amorphous Ga-Zn oxide (Ga:Zn = 5:1), O atom (neighbours Ga at 1.87 Å (which has 4 O), Ga at 1.88 Å (3 O), Zn at 2.08 Å (4 O), Zn at 2.23 Å (5 O); 3.48 Å from the defect) at an O vacancy holding one H (charge 0; as H on metal; the missing O was bonded to 3 Ga; nearest metals Ga at 1.7 Å, Ga at 2.2 Å, Ga at 2.4 Å, Ga at 3.1 Å and Zn at 3.5 Å) / HSE06 on r2SCAN geometries (remark: a learned potential made the glass; this form is never the stable one in HSE06) / s contribution to the local spin moment in the PAW sphere 0.011 electrons / np↑ − np↓ within the atomic PAW sphere 0.054 electrons
a-InGaZnO (In:Ga:Zn = 5:1:3), In atom (neighbours O at 2.04, 2.07, 2.12 and 2.17 Å; nearest metal Zn at 2.95 Å; 2.57 Å from the defect) at an O vacancy (charge +1; the missing O was bonded to 4 In; nearest metals In at 2.0 Å, In at 2.3 Å, In at 2.4 Å, In at 2.6 Å and In at 3.7 Å) / HSE06 on r2SCAN geometries (remark: a learned potential made the glass; it may ionize in a larger cell; this form is never the stable one in HSE06) / s contribution to the local spin moment in the PAW sphere 0.002 electrons / np↑ − np↓ within the atomic PAW sphere 0.001 electrons / on-site d spin population (PAW sphere) 0.001 electrons
a-InGaZnO (In:Ga:Zn = 5:1:6), O atom (neighbours Ga at 1.88 Å (which has 4 O), Zn at 1.95 Å (3 O), Zn at 2.10 Å (5 O), In at 2.14 Å (5 O); 2.62 Å from the defect) at an O vacancy (charge +1; the missing O was bonded to 1 In, 1 Ga and 2 Zn; nearest metals Zn at 1.8 Å, Zn at 1.8 Å, In at 2.6 Å, Ga at 2.9 Å and Zn at 3.5 Å) / r²SCAN (remark: a learned potential made the glass; it may ionize in a larger cell; this form is never the stable one in HSE06) / s contribution to the local spin moment in the PAW sphere 0.006 electrons / np↑ − np↓ within the atomic PAW sphere 0.037 electrons
a-InGaZnO (In:Ga:Zn = 4:2:3), O atom (neighbours Ga at 1.83 Å (which has 3 O), In at 2.11 Å (6 O), In at 2.14 Å (4 O); 2.7 Å from the defect) at an O vacancy holding one H (charge 0; as H on metal; the missing O was bonded to 1 In, 1 Ga and 2 Zn; nearest metals In at 1.7 Å, In at 2.2 Å, In at 2.3 Å, Zn at 2.9 Å and Ga at 3.4 Å) / LAK on r2SCAN geometries (remark: a learned potential made the glass; this form is never the stable one in HSE06) / s contribution to the local spin moment in the PAW sphere 0.004 electrons / np↑ − np↓ within the atomic PAW sphere 0.039 electrons
reduced-density amorphous InGaZnO4 (ρ = 5.24 g cm⁻³), Zn atom (neighbours O at 1.95, 1.96 and 1.97 Å; nearest metal Zn at 2.79 Å; 2.14 Å from the defect) at an O vacancy holding one H (charge 0; as H on metal; the missing O was bonded to 1 In and 2 Zn; nearest metals Zn at 1.8 Å, In at 1.9 Å, Zn at 2.1 Å, Zn at 2.5 Å and Zn at 3.2 Å) / HSE06 on r2SCAN geometries (remark: a learned potential made the glass; this form is never the stable one in HSE06) / s contribution to the local spin moment in the PAW sphere 0.008 electrons / np↑ − np↓ within the atomic PAW sphere 0.017 electrons / on-site d spin population (PAW sphere) 0.010 electrons
non-crystalline In-Zn oxide of metal composition In:Zn = 1:5, O atom (neighbours Zn at 1.93 Å (which has 4 O), Zn at 2.01 Å (4 O), Zn at 2.10 Å (4 O), In at 2.19 Å (4 O); 3.07 Å from the defect) at an O vacancy (charge +1; the missing O was bonded to 3 In; nearest metals In at 1.9 Å, In at 2.2 Å, In at 2.9 Å, Zn at 3.1 Å and Zn at 3.2 Å) / LAK on r2SCAN geometries (remark: a learned potential made the glass; it may ionize in a larger cell; this form is never the stable one in HSE06) / s contribution to the local spin moment in the PAW sphere 0.010 electrons / np↑ − np↓ within the atomic PAW sphere 0.085 electrons
amorphous In-Ga-Zn oxide (In:Ga:Zn = 10:1:1), In atom (neighbours O at 2.13, 2.14, 2.16, 2.23 and 2.23 Å; nearest metal Zn at 3.09 Å; 2.7 Å from the defect) at an O vacancy (charge +1; the missing O was bonded to 4 In; nearest metals In at 2.2 Å, In at 2.3 Å, In at 2.4 Å and In at 2.7 Å) / HSE06 on r2SCAN geometries (remark: a learned potential made the glass; it may ionize in a larger cell; this form is never the stable one in HSE06) / s contribution to the local spin moment in the PAW sphere 0.011 electrons / np↑ − np↓ within the atomic PAW sphere 0.001 electrons / on-site d spin population (PAW sphere) 0.000 electrons
non-crystalline In-Zn oxide of metal composition In:Zn = 1:2, O atom (neighbours Zn at 1.95 Å (which has 4 O), Zn at 1.97 Å (4 O), In at 2.19 Å (6 O), In at 2.30 Å (6 O); 2.44 Å from the defect) at interstitial H (charge 0; as H on metal; nearest metals Zn at 1.7 Å, In at 2.4 Å, Zn at 2.8 Å, In at 2.9 Å and Zn at 3.1 Å) / r²SCAN (remark: a learned potential made the glass; the structure isn't a minimum in HSE06; this form is never the stable one in HSE06) / s contribution to the local spin moment in the PAW sphere 0.005 electrons / np↑ − np↓ within the atomic PAW sphere 0.149 electrons
In2O3 in the amorphous state, In atom (neighbours O at 2.04, 2.14 and 2.17 Å; nearest metal In at 3.27 Å; 1.9 Å from the defect) with the most spin in its sphere at an O vacancy (charge +1; the missing O was bonded to 4 In; nearest metals In at 1.9 Å, In at 2.2 Å, In at 2.2 Å, In at 2.7 Å and In at 4.0 Å) / r²SCAN (remark: a learned potential made the glass; it may ionize in a larger cell; this form is never the stable one in HSE06) / s contribution to the local spin moment in the PAW sphere 0.112 electrons / np↑ − np↓ within the atomic PAW sphere 0.078 electrons / on-site d spin population (PAW sphere) 0.004 electrons
a-InGaZnO (In:Ga:Zn = 1:1:2), Zn atom (neighbours O at 1.95, 1.96, 2.00 and 2.14 Å; H at 1.67 Å; nearest metal Zn at 2.82 Å; 1.67 Å from the defect) at interstitial H (charge 0; as H on metal; nearest metals Zn at 1.7 Å, In at 2.2 Å, Zn at 2.4 Å, Zn at 2.6 Å and Zn at 3.2 Å) / LAK on r2SCAN geometries (remark: a learned potential made the glass; the structure isn't a minimum in HSE06; this form is never the stable one in HSE06) / s contribution to the local spin moment in the PAW sphere -0.011 electrons / np↑ − np↓ within the atomic PAW sphere -0.001 electrons / on-site d spin population (PAW sphere) 0.109 electrons
non-crystalline In-Zn oxide of metal composition In:Zn = 2:1, In atom (neighbours O at 2.12, 2.14, 2.14, 2.14 and 2.18 Å; nearest metal Zn at 3.18 Å; 4.81 Å from the defect) at an O vacancy holding one H (charge 0; as H on metal; the missing O was bonded to 2 In and 1 Zn; nearest metals In at 2.0 Å, In at 2.0 Å, Zn at 3.0 Å, Zn at 3.3 Å and In at 3.7 Å) / r²SCAN (remark: a learned potential made the glass; it may ionize in a larger cell; this form is never the stable one in HSE06) / s contribution to the local spin moment in the PAW sphere 0.002 electrons / np↑ − np↓ within the atomic PAW sphere 0.000 electrons / on-site d spin population (PAW sphere) 0.001 electrons
non-crystalline In-Zn oxide of metal composition In:Zn = 1:1, In atom (neighbours O at 2.15, 2.19, 2.20, 2.21, 2.21 and 2.29 Å; nearest metal Zn at 2.98 Å; 5.6 Å from the defect) at an O vacancy (charge +1; the missing O was bonded to 2 In and 1 Zn; nearest metals In at 2.0 Å, Zn at 2.1 Å, In at 2.3 Å, In at 3.1 Å and Zn at 3.8 Å) / r²SCAN (remark: a learned potential made the glass; it may ionize in a larger cell; this form is never the stable one in HSE06) / s contribution to the local spin moment in the PAW sphere 0.002 electrons / np↑ − np↓ within the atomic PAW sphere 0.001 electrons / on-site d spin population (PAW sphere) 0.001 electrons
Ga2O3 in the amorphous state, O atom (neighbours Ga at 1.80 Å (which has 4 O), Ga at 1.85 Å (4 O); 2.67 Å from the defect) at an O vacancy (charge +1; the missing O was bonded to 3 Ga; nearest metals Ga at 1.5 Å, Ga at 1.8 Å, Ga at 2.3 Å, Ga at 3.2 Å and Ga at 3.3 Å) / LAK on r2SCAN geometries (remark: a learned potential made the glass; this form is never the stable one in HSE06) / s contribution to the local spin moment in the PAW sphere 0.005 electrons / np↑ − np↓ within the atomic PAW sphere 0.113 electrons
a-InGaZnO (In:Ga:Zn = 1:4:1), Ga atom (neighbours O at 1.85, 1.86, 1.86 and 2.00 Å; nearest metal In at 3.15 Å; 2.04 Å from the defect) at an O vacancy (charge +1; the missing O was bonded to 3 Ga; nearest metals Ga at 1.8 Å, Ga at 2.0 Å, Ga at 2.2 Å, Zn at 2.9 Å and Ga at 2.9 Å) / r²SCAN (remark: a learned potential made the glass; it may ionize in a larger cell; this form is never the stable one in HSE06) / s contribution to the local spin moment in the PAW sphere 0.008 electrons / np↑ − np↓ within the atomic PAW sphere 0.003 electrons / on-site d spin population (PAW sphere) 0.000 electrons
a-InGaZnO (In:Ga:Zn = 4:1:1), Ga atom (neighbours O at 1.79, 1.82 and 1.87 Å; nearest metal Zn at 2.74 Å; 1.77 Å from the defect) with the most spin in its sphere at an O vacancy (charge +1; the missing O was bonded to 1 In, 1 Ga and 2 Zn; nearest metals Ga at 1.8 Å, In at 2.3 Å, Zn at 2.3 Å, Zn at 2.5 Å and Zn at 3.4 Å) / LAK on r2SCAN geometries (remark: a learned potential made the glass; it may ionize in a larger cell; this form is never the stable one in HSE06) / s contribution to the local spin moment in the PAW sphere 0.082 electrons / np↑ − np↓ within the atomic PAW sphere 0.095 electrons / on-site d spin population (PAW sphere) 0.005 electrons
amorphous Ga-Zn oxide (Ga:Zn = 1:5), Zn atom (neighbours O at 1.90, 2.01, 2.02 and 2.13 Å; nearest metal Zn at 2.85 Å; 3.02 Å from the defect) at an O vacancy (charge +1; the missing O was bonded to 2 Ga and 1 Zn; nearest metals Ga at 1.6 Å, Zn at 2.0 Å, Ga at 2.9 Å, Zn at 3.0 Å and Ga at 3.4 Å) / r²SCAN (remark: a learned potential made the glass; this form is never the stable one in HSE06) / s contribution to the local spin moment in the PAW sphere -0.002 electrons / np↑ − np↓ within the atomic PAW sphere -0.002 electrons / on-site d spin population (PAW sphere) 0.003 electrons
a-InGaZnO (In:Ga:Zn = 1:2:1), O atom (neighbours Ga at 1.92 Å (which has 5 O), In at 2.15 Å (4 O), In at 2.21 Å (5 O), In at 2.38 Å (6 O); 3.55 Å from the defect) at an O vacancy holding one H (charge 0; as H on metal; the missing O was bonded to 1 In and 2 Zn; nearest metals Zn at 1.8 Å, Zn at 1.8 Å, In at 2.6 Å, Ga at 3.3 Å and Ga at 3.7 Å) / LAK on r2SCAN geometries (remark: a learned potential made the glass; this form is never the stable one in HSE06) / s contribution to the local spin moment in the PAW sphere 0.007 electrons / np↑ − np↓ within the atomic PAW sphere 0.086 electrons
amorphous In-Zn oxide (In:Zn = 5:1), Zn atom (neighbours O at 1.93, 1.97, 2.00 and 2.13 Å; nearest metal Zn at 3.00 Å; 4.0 Å from the defect) at interstitial H (charge 0; as H on metal; nearest metals Zn at 1.7 Å, In at 2.1 Å, In at 3.0 Å, In at 3.1 Å and In at 3.2 Å) / LAK on r2SCAN geometries (remark: a learned potential made the glass; the structure isn't a minimum in HSE06; this form is never the stable one in HSE06) / s contribution to the local spin moment in the PAW sphere -0.002 electrons / np↑ − np↓ within the atomic PAW sphere 0.004 electrons / on-site d spin population (PAW sphere) 0.018 electrons
a-InGaZnO (In:Ga:Zn = 2:1:3), O atom (neighbours Ga at 1.87 Å (which has 4 O), Zn at 2.13 Å (4 O), In at 2.20 Å (5 O), In at 2.26 Å (4 O); 2.77 Å from the defect) at an O vacancy (charge +1; the missing O was bonded to 2 In and 1 Zn; nearest metals In at 2.1 Å, In at 2.3 Å, Zn at 2.3 Å, In at 3.0 Å and In at 3.2 Å) / LAK on r2SCAN geometries (remark: a learned potential made the glass; this form is never the stable one in HSE06) / s contribution to the local spin moment in the PAW sphere 0.007 electrons / np↑ − np↓ within the atomic PAW sphere 0.054 electrons
a-InGaZnO (In:Ga:Zn = 3:2:1), Zn atom (neighbours O at 2.00, 2.02, 2.02, 2.08 and 2.25 Å; nearest metal Zn at 2.97 Å; 2.31 Å from the defect) at interstitial H (charge 0; as H on metal; nearest metals Zn at 1.7 Å, Zn at 2.3 Å, Ga at 2.9 Å, Ga at 3.2 Å and Ga at 3.3 Å) / HSE06 on r2SCAN geometries (remark: a learned potential made the glass; the structure isn't a minimum in HSE06; this form is never the stable one in HSE06) / s contribution to the local spin moment in the PAW sphere -0.002 electrons / np↑ − np↓ within the atomic PAW sphere -0.002 electrons / on-site d spin population (PAW sphere) 0.009 electrons
a-InGaZnO (In:Ga:Zn = 1:3:2), H atom (neighbours Ga at 1.55 Å (which has 3 O); nearest O at 2.48 and 2.49 Å) at an O vacancy holding one H (charge 0; as H on metal; the missing O was bonded to 2 Ga and 1 Zn; nearest metals Zn at 1.4 Å, Ga at 1.9 Å, Ga at 2.3 Å, Zn at 3.1 Å and Zn at 3.7 Å) / r²SCAN (remark: a learned potential made the glass; this form is never the stable one in HSE06) / s contribution to the local spin moment in the PAW sphere 0.000 electrons
amorphous Ga-Zn oxide (Ga:Zn = 1:1), Zn atom (neighbours O at 1.95, 1.96, 1.97 and 2.08 Å; nearest metal Ga at 3.09 Å; 4.89 Å from the defect) at an O vacancy (charge +1; the missing O was bonded to 1 Ga and 3 Zn; nearest metals Ga at 1.8 Å, Zn at 2.1 Å, Zn at 2.7 Å, Ga at 2.8 Å and Zn at 3.1 Å) / r²SCAN (remark: a learned potential made the glass; this form is never the stable one in HSE06) / s contribution to the local spin moment in the PAW sphere 0.003 electrons / np↑ − np↓ within the atomic PAW sphere 0.002 electrons / on-site d spin population (PAW sphere) 0.003 electrons
amorphous In-Ga-Zn oxide (In:Ga:Zn = 1:3:6), Ga atom (neighbours O at 1.85, 1.86, 1.87 and 1.91 Å; nearest metal Zn at 2.83 Å; 4.55 Å from the defect) at an O vacancy (charge +1; the missing O was bonded to 1 In, 1 Ga and 2 Zn; nearest metals Zn at 1.8 Å, Zn at 1.9 Å, Ga at 2.3 Å, In at 2.5 Å and Zn at 2.8 Å) / LAK on r2SCAN geometries (remark: a learned potential made the glass; this form is never the stable one in HSE06) / s contribution to the local spin moment in the PAW sphere 0.002 electrons / np↑ − np↓ within the atomic PAW sphere 0.002 electrons / on-site d spin population (PAW sphere) 0.000 electrons
a-InGaZnO (In:Ga:Zn = 3:1:2), O atom (neighbours Ga at 1.85 Å (which has 4 O), Zn at 1.90 Å (4 O), Zn at 2.00 Å (4 O); 2.37 Å from the defect) at interstitial H (charge 0; as H on metal; nearest metals Zn at 1.9 Å, In at 2.0 Å, Ga at 2.6 Å, In at 2.9 Å and Zn at 3.0 Å) / LAK on r2SCAN geometries (remark: a learned potential made the glass; the structure isn't a minimum in HSE06; this form is never the stable one in HSE06) / s contribution to the local spin moment in the PAW sphere 0.003 electrons / np↑ − np↓ within the atomic PAW sphere 0.106 electrons
amorphous Ga-Zn oxide (Ga:Zn = 2:1), O atom (neighbours Ga at 1.87 Å (which has 4 O), Zn at 2.00 Å (4 O), Ga at 2.03 Å (5 O), Zn at 2.04 Å (6 O); 2.36 Å from the defect) at interstitial H (charge 0; as H on metal; nearest metals Zn at 1.7 Å, Ga at 1.9 Å, Ga at 2.6 Å, Zn at 2.8 Å and Ga at 3.4 Å) / r²SCAN (remark: a learned potential made the glass; the structure isn't a minimum in HSE06; this form is never the stable one in HSE06) / s contribution to the local spin moment in the PAW sphere 0.005 electrons / np↑ − np↓ within the atomic PAW sphere 0.096 electrons
non-crystalline In-Ga oxide of metal composition In:Ga = 1:5, O atom (neighbours In at 2.06 Å (which has 6 O), In at 2.08 Å (5 O), In at 2.09 Å (5 O); 2.51 Å from the defect) at interstitial H (charge 0; as H on metal; nearest metals Ga at 2.2 Å, Ga at 2.9 Å, In at 3.1 Å, Ga at 3.3 Å and Ga at 3.3 Å) / r²SCAN (remark: a learned potential made the glass; the structure isn't a minimum in HSE06; this form is never the stable one in HSE06) / s contribution to the local spin moment in the PAW sphere 0.003 electrons / np↑ − np↓ within the atomic PAW sphere 0.026 electrons
non-crystalline Ga-Zn oxide of metal composition Ga:Zn = 1:2, Zn atom (neighbours O at 1.87, 1.91 and 1.92 Å; nearest metal Ga at 2.84 Å; 2.53 Å from the defect) at an O vacancy holding one H (charge 0; as H on metal; the missing O was bonded to 2 Ga and 1 Zn; nearest metals Zn at 1.9 Å, Ga at 2.0 Å, Ga at 2.0 Å, Zn at 2.5 Å and Ga at 3.3 Å) / LAK on r2SCAN geometries (remark: a learned potential made the glass; it may ionize in a larger cell; this form is never the stable one in HSE06) / s contribution to the local spin moment in the PAW sphere 0.010 electrons / np↑ − np↓ within the atomic PAW sphere 0.028 electrons / on-site d spin population (PAW sphere) 0.015 electrons
non-crystalline In-Ga oxide of metal composition In:Ga = 1:2, Ga atom (neighbours O at 1.82, 1.86 and 1.95 Å; H at 1.58 Å; nearest metal Ga at 2.91 Å; 1.58 Å from the defect) at an O vacancy holding one H (charge 0; as H on metal; the missing O was bonded to 2 Ga; nearest metals Ga at 1.6 Å, Ga at 1.9 Å, Ga at 2.6 Å, In at 3.2 Å and Ga at 3.5 Å) / LAK on r2SCAN geometries (remark: a learned potential made the glass; it may ionize in a larger cell; this form is never the stable one in HSE06) / s contribution to the local spin moment in the PAW sphere -0.011 electrons / np↑ − np↓ within the atomic PAW sphere 0.003 electrons / on-site d spin population (PAW sphere) 0.018 electrons
non-crystalline In-Ga oxide of metal composition In:Ga = 1:1, In atom (neighbours O at 2.07, 2.08, 2.13, 2.17 and 2.31 Å; nearest metal Ga at 3.01 Å; 2.65 Å from the defect) at interstitial H (charge 0; as a hydroxyl; nearest metals Ga at 2.4 Å, Ga at 2.6 Å, In at 2.7 Å, In at 2.8 Å and Ga at 2.8 Å) / r²SCAN (remark: a learned potential made the glass; this form is never the stable one in HSE06) / s contribution to the local spin moment in the PAW sphere 0.013 electrons / np↑ − np↓ within the atomic PAW sphere 0.015 electrons / on-site d spin population (PAW sphere) 0.011 electrons
non-crystalline In-Zn oxide of metal composition In:Zn = 1:3, In atom (neighbours O at 2.03, 2.10, 2.13, 2.21 and 2.32 Å; nearest metal Zn at 2.90 Å; 2.37 Å from the defect) at an O vacancy (charge +1; the missing O was bonded to 1 In and 3 Zn; nearest metals Zn at 2.0 Å, Zn at 2.2 Å, In at 2.4 Å, Zn at 2.8 Å and Zn at 3.4 Å) / HSE06 on r2SCAN geometries (remark: a learned potential made the glass; it may ionize in a larger cell; this form is never the stable one in HSE06) / s contribution to the local spin moment in the PAW sphere 0.004 electrons / np↑ − np↓ within the atomic PAW sphere 0.004 electrons / on-site d spin population (PAW sphere) 0.003 electrons